## Pd adatom on Cu(111)
DFT-PBEsol results
remark: the same calculation in r2SCAN+rVV10 missed its lab check on metal adatoms
adsorption energy from the free atom (negative if bound): -3.473 eV